Simulation summary

Ge–Si bond oxidation in GeH(OH)₂-SiH₃ (SiGe cluster model) by aqueous H₂O₂, 3 extra explicit H2O, [etchant] = 1 M, multistep oxidation, not the lowest path found
functional: LC-ωPBE-D3(BJ)/SMD//B3LYP-D4
remark: this method missed its lab check; rough, as a constrained structure stands in for a saddle; ωB97M-V's barriers for Ge and SiGe are far above those from measured etch rates
Gibbs free energy of activation ΔG‡ at 25 °C for the greatest climb from the reactants or any previously reached minimum: 118.9 kJ mol⁻¹

amorphous SiO2 with 4.1 Si-CH3 per nm², etch step (*O)2Si(CH3)2 + HCl(g) → (*O)SiCl(CH3)2 + *OH (HCl breaking the Si-O back bond), at the Si that starts bonded to O at 1.64, O at 1.65, C at 1.84 and C at 1.85 Å, whose 1.65 Å bond breaks, 1.45 nm² cell
functional: HSE06-D3(BJ)//r2SCAN+rVV10 with a CCSD(T) cluster correction
remark: r2SCAN+rVV10 missed its lab check on barriers; may include the release of crowding strain; one patch of a glass that a learned potential made; one site of one small amorphous model
activation energy Ea with respect to the adsorbed reactant state: 1.55 eV
transition-state energy relative to the separated reactants: 1.26 eV
activation energy of the reverse reaction: 0.80 eV

hydroxyl-terminated bixbyite Y₂O₃(111) with 3.1 bridging OH groups per square nanometer, N atom (in C6H6N; bonded to H and C, and to Y of the surface) of the adsorbed product of the step OH* + aniline → NHPh* + H2O, areal coverage of 0.52 per square nanometer
functional: PBEsol ΔSCF on r2SCAN+rVV10 geometries
remark: its lab check passed, but had no case like this; the product may have lower forms
N 1s core-electron binding energy (CEBE) from the adsorbate-free substrate's vacuum level on a scale anchored to one measured line: 401.56 eV

β-gallium oxide, Nᵢ, charge 0, spin 1/2, about C1 symmetry, nucleus: O with 3 Ga at 1.83 to 1.94 Å, 2.88 Å from the atom with the most spin
functional: r2SCAN on HSE06 geometries
e²qQ/h for ¹⁷O: 5.39 MHz
N↑ − N↓ in the atom's Voronoi cell: 0.014 electrons

Cl-precovered Rh(111) (6.0 × 10¹⁴ Cl cm⁻²): O₂* → 2 O*, A = 1.01 nm²
functional: harmonic transition-state theory on rev-vdW-DF2
remark: this method missed its lab check on clean surfaces' barriers; any barrier to entering the layer is left out
log₁₀ of the reaction probability per gas-surface collision at 300 °C, without blocking by the layer: 0.0

Mo(110), with half a layer of O in threefold hollows (2×1), reaction RuO4 → RuO3* + O*, 1.12 nm² cell
functional: RPBE//r2SCAN+rVV10
remark: not checked against measurements; other bonds change too
ΔEr for forming the adsorbed products from the non-interacting reactants: -4.24 eV

displacement of one H₂O from [Fe(CN)₂(H₂O)₄] by CN⁻ to yield [Fe(CN)₃(H₂O)₃]⁻ in water, ligand, in any protonation state: cyanide
functional: r2SCAN-D4/SMD//B3LYP-D4 with no outer waters
remark: the same calculation in ωB97M-V/SMD missed its lab check; the method's mean absolute error on like measurements is 8.8 log units; a species may have a lower form
common logarithm of the equilibrium binding constant at 25 °C: 6.7

I in place of one Zr atom 4.3 Å below the Si-terminated ZrSi2(021) surface, axes c < a < b, I relaxes off the site
functional: rev-vdW-DF2
remark: this method missed its lab check on pure metals; reference state: a host atom moved far off its site
energy of segregation from the corresponding site 4.6 Å deep to this site (negative if favorable): 0.75 eV

AlAs in F-43m, antiphase boundary on (110), after sliding sideways from the ideal structure, with 2×10²⁰ free electrons per cm³
functional: PBEsol on r2SCAN geometries
remark: not checked against measurements
planar fault energy: 847 mJ/m²

hydrogen interstitial defect in amorphous In-Ga-Zn oxide of metal composition In:Ga:Zn = 1:1:2, 162-atom cell, configuration 6
functional: HSE06 (relaxed in HSE06)
remark: a learned potential made the glass; not checked against measurements; the RPA puts such levels lower in energy
conduction band minimum minus the (+1/-1) transition level from the lowest formation energy over sites in each charge state (only the hydride included for -1): -0.75 eV
CTL (+1/-1) depth from the CBM, most stable site at each charge: -0.50 eV

isolated slab with 8 metal-atom layers built from bulk P21/c Hf₀.₅Zr₀.₅O₂ in the (111) orientation, alternating Hf and Zr planes, 4 O per surface per 49 Å² cell replaced by 2 F each
functional: r2SCAN+rVV10
remark: the same calculation in HSE06 missed its lab check; the k-mesh can miss a band edge
bulk-referenced IP of the surface with the higher vacuum energy: 9.88 eV
depth of the bulk valence band maximum below the lower of the two surface vacuum levels: 9.86 eV

the aqueous cleavage of the B-O bond of B(OH)2-OSi(OH)3 (a cluster model of borosilicate glass) by acid hydrolysis with H3O⁺, 3 further explicit waters, etchant at 1 mol/L, associative path
functional: B3LYP-D4/C-PCM
remark: this method missed its lab check; probably too high, as the hydronium must stay beside the bond
ΔG at 25 °C from the lower to the upper of the two points defining the ωB97M-V barrier: 69.4 kJ mol⁻¹

monoclinic hafnium oxide, Wᵢ, charge -1, spin 1/2, about C1 symmetry, nucleus: W with 5 O at 2.11 to 2.28 Å and 2 Hf at 2.55 to 2.58 Å, part of the defect and with the most spin
functional: DD-PBE0 on HSE06 geometries
remark: transition-metal guests' couplings missed their lab check; much of the isotropic part may be the PAW potential's error; the PAW potential made test molecules' isotropic parts too large; the orbital term is left out, and may be large; the isotropic part lacks core polarization
isotropic hyperfine parameter a for ¹⁸³W: -53.1 MHz

restructured amorphous Al₂O₃ bearing OH groups, of which 5.4 per nm² have been replaced with fluorine, reaction OH(surface) + HF(g) → F(surface) + H2O(g), cell area 1.11 nm²
functional: rev-vdW-DF2//r2SCAN+rVV10
remark: not checked against measurements; a rebuilt layer, which a real surface needn't reach; one patch of a glass that a learned potential made
mean energy change of the reaction on going from zero to this coverage: -0.36 eV
average reaction energy from 3.6 per nm² to this coverage: -0.21 eV

gas-phase reaction InMe2(NHEt) → InMe2(NH2) + C2H4
functional: CCSD(T)//PBE0-D3(BJ)
remark: not checked against measurements
molar enthalpy of reaction, Δ_rH_m, at 298 K: 61.0 kJ mol⁻¹

hexagonal lanthanum oxide in P3̄m1, No. 164, N_{O}, 1a site coordinated by 6 La and 6 O, average neighbour distance 2.94 Å, with elemental reservoirs
functional: r2SCAN with HSE06 band edges
remark: not checked against measurements
ΔHf (EF = E_VBM + Eg/2): 4.92 eV
preferred defect charge q with the electron chemical potential at mid-gap: -1 e

β-Si3N4 in P63/m, Bi on Si's site, charge -1, atom: N with 2 Si at 1.70 Å and 1 Bi at 2.18 Å, 1.9 Å from the defect
functional: PBEsol ΔSCF on r2SCAN geometries
remark: such values missed their lab check
N 1s binding energy shift with respect to the corresponding site in the pristine bulk: -1.35 eV
ΔEB(N 1s) relative to the perfect-crystal N site average: -1.25 eV

non-crystalline InGaZnO₄, Zn atom (bonded to 4 O; 2.79 Å from the defect) at interstitial H (charge -1; as a hydroxyl; nearest metals Zn at 2.3 Å, Ga at 2.5 Å, Zn at 2.8 Å, Ga at 2.9 Å and Ga at 3.2 Å)
functional: HSE06 on r2SCAN geometries
remark: such values missed their lab check; a learned potential made the glass; it may ionize in a larger cell; metals trap two of the electrons, and in HSE06 such forms are almost never as stable as charge +1; includes a lasting rearrangement of the glass
nuclear quadrupole coupling constant C_Q of ⁶⁷Zn: -19.2 MHz

a free-standing (110) film of 8 cation layers cut from monoclinic (P21/c) ZrO2, with 1 HCl taken up on each face per 39 Å² cell
functional: r2SCAN+rVV10
remark: not checked against measurements
⟨q_Bader⟩ of cations in cation layer 1 (surface layer = 1, average of both faces): 2.62 e
⟨q_Bader⟩ of cations in cation layer 2 (surface layer = 1, average of both faces): 2.68 e
⟨q_Bader⟩ of cations in cation layer 3 (surface layer = 1, average of both faces): 2.67 e
⟨q_Bader⟩ of cations in cation layer 4 (surface layer = 1, average of both faces): 2.67 e

bare copper(111), reaction Ta(NMe2)5 → Ta(NMe2)4* + NMe2* (Ta(NMe2)5 = pentakis(dimethylamido)tantalum) at a full inhibitor layer of butanethiol (bound by BuSH → C4H9S* + ½ H2; 6.1 per nm²), less one molecule per cell,, surface cell area 1.48 nm², p = 10 Pa
functional: transition-state theory on rev-vdW-DF2//r2SCAN+rVV10
remark: not checked against measurements; a surface atom is drawn up, over an unknown barrier; an unconfirmed saddle; with estimated vibrations
base-10 logarithm of the unimolecular rate constant from the adsorbed state in s⁻¹ at 250 °C: -11.9

one K adatom on free-standing 1L 1H-MoS₂ with one substitutional Nb (Nb_Mo), at the energy maximum along the penetration reaction coordinate
functional: r2SCAN+rVV10
shortest K–Nb distance d_min: 2.81 Å
distortion energy of the sheet: 7.65 eV

wurtzite InN, 180° domain wall, (213̄0) wall plane, stepped IDB* (a kink each 2½ cells), propagating through movement of those kinks, under -2% c-plane biaxial strain
functional: r2SCAN+rVV10
remark: this method missed its lab check; one structure has almost no gap
dilation across the domain wall: 8 pm

zinc-blende Si₀.₅Ge₀.₅, V_{Si}, an ordered alloy, charge -3, spin 1/2, about C2v symmetry, nucleus: Si with 4 Ge at 2.40 to 2.42 Å, 6.32 Å from the atom with the most spin, mean of 2 alike
functional: r2SCAN on HSE06 geometries
N↑ − N↓ in the atom's Voronoi cell: 0.017 electrons

reaction Pt(Cp)* → Pt(cyclo[CCHCHCHCH])* + H* on Si-terminated PtSi(011) (axes b < a < c)
functional: harmonic transition-state theory on RPBE//rev-vdW-DF2
remark: the barrier may be too low, as DFT didn't follow the whole path
log10 of the forward rate constant in s⁻¹ at 200 °C: 6.0
log10 of the forward rate constant in s⁻¹ at 300 °C: 7.4
log10 of the forward rate constant in s⁻¹ at 400 °C: 8.3
log10 of the reverse reaction rate per site in s⁻¹ at unit coverages and 300 °C: 4.7